We ran PBEsol on r2SCAN geometries on Ni migration by the vacancy mechanism in ZrC (Fm-3m) (on Zr's site, paired with a vacancy of Zr) (remark: the same calculation in r2SCAN missed its lab check; a lower path may be missing) and found that its extrinsic diffusion activation energy (fixed vacancy concentration) is 1.82 eV.
When C on Si's site next to interstitial Li in alpha-quartz SiO2 (P3221) (charge 0, spin 1/2, about C1 symmetry, nucleus: O with 1 C at 1.35 Å and 1 Si at 1.64 Å, 1.35 Å from the atom with the most spin) is calculated with HSE06, the ¹⁷O Fermi contact term is -7.87 MHz, the uniaxial hyperfine constant b of the oxygen-17 nucleus (A∥ = a + 2b) is -18.3 MHz, the eQV_zz/h at the ¹⁷O nucleus is -9.44 MHz, the nuclear quadrupole coupling asymmetry η is 0.39, the local spin population from Voronoi analysis is 0.093 electrons and the PAW-sphere s spin population of the atom is 0.001 electrons.
When Cu diffusion along the Σ5 (310)[001] symmetric tilt grain boundary in fcc Rh is calculated with PBEsol (remark: the same calculation in r2SCAN missed its lab check; may depend on the cell's width), the barrier to copper migration by an interstitial or interstitialcy mechanism along [001] is 1.67 eV and the barrier to copper migration by an interstitial or interstitialcy mechanism along [1-30] is 1.05 eV.
When one impact of a neutral 25 eV Kr atom on H-terminated Si(100)-(2×1) (one H per dimer atom) (normal incidence, aim point 0.1 Å from the highest-lying Si, line–atom distances 0.58 Å (H, 1.4 Å above top) and 0.10 Å (Si, at top), 0 K slab) is calculated with r2SCAN molecular dynamics (remark: not checked against measurements; not converged with the k-mesh; one trajectory, not a mean), the number of slab bonds broken and not re-formed between the remaining atoms after relaxation is 4 and the bond formation count in the slab between the remaining atoms, after relaxing is 5.
We ran r2SCAN on hexagonal Zr (No. 194) (pure shear stress on the (10-10) plane in the [-12-10] direction) and found that its strain energy at 8.8% shear strain is 22.8 meV per atom, its strain energy at 9.6% shear strain is 26.6 meV per atom, its strain energy at 10.5% shear strain is 30.2 meV per atom and its strain energy at 14% shear strain is 41.3 meV per atom.
We ran rev-vdW-DF2 on the dissociation of adsorbed cyclo[CH(SiI2)CHCHCHCH] into adsorbed cyclo[CH(SiI)CHCHCHCH] and adsorbed I on the Si-terminated (021) surface of C49-TiSi2 (cell axes ordered a < c < b) and found that its length of the breaking Si-I bond in the transition state is 2.71 Å, its modulus of the imaginary harmonic frequency of the transition structure on a rigid slab is 29 cm^-1, its net QTAIM charge on the adsorbate in the transition state is -1.39 e and its zero-point energy correction to the forward activation energy is 0.01 eV.
We ran r2SCAN on r2SCAN+rVV10 geometries on a C atom (in C6H16HfN2; bonded to 2 H, N and C; one of 2 alike) of the adsorbed product of the step O-H* + O-Hf(NEtMe)3* → (O)2Hf(NEtMe)2* + HNEtMe (earlier: Hf(NEtMe)4 binds at O-H and loses NEtMe as HNEtMe) on amorphous HfO2 with 6.7 OH per nm² (coverage 0.84 per nm²) (remark: one small patch, and a learned potential made the glass; the product may have lower forms) and found that its atoms-in-molecules (AIM) charge on C in the ground state is 0.38 e, its atoms-in-molecules (AIM) charge on C with the core vacancy present and its charge counted is -0.72 e and its extra electrons in the adsorbate's Bader volumes with the core hole relative to the ground state (overestimate of charge transfer) is 0.14.
We ran r2SCAN on an As vacancy near the interface of HfO2 on Ga-terminated GaAs(001) (4.7 Å into the GaAs from interface 1, the upper cation-terminated (001) face of GaAs against HfO2, at a site bonded to 4 Ga) (remark: one site in one model; a metastable level in HSE06; the defect moves or rebonds away from this site; not converged with the cell's size; the same calculation in HSE06 missed its lab check) and found that its -2/-3 CTL relative to the GaAs VBM is 0.56 eV.